Q: What does r2SCAN give for V_Ga near the interface of HfO₂ with the (110) face of GaAs (7.1 Å into the GaAs from interface 2, lower (110) GaAs surface against HfO₂, 4 As nearest neighbours) (remark: one site in one model; one charge is only metastable; the defect moves or rebonds away from this site; the same calculation in HSE06 missed its lab check)?
A: The +3/+1 trap level above the GaAs valence band edge is -0.17 eV, the +2/+1 trap level above the GaAs valence band edge is -0.41 eV and the 0/-1 trap level above the GaAs valence band edge is -0.06 eV.

Q: What does TASK give for a near-interfacial As vacancy in the Al₂O₃/GaAs(001) heterostructure (Ga-terminated substrate) (4.7 Å into the GaAs from interface 1, the upper cation-terminated (001) face of GaAs against Al₂O₃, site bonded to 4 Ga) (remark: one site in one model; a metastable level in HSE06; the defect moves or rebonds away from this site; the same calculation in HSE06 missed its lab check)?
A: The -1/-2 trap level above the GaAs valence band edge is 0.88 eV and the -2/-3 trap level above the GaAs valence band edge is 0.65 eV.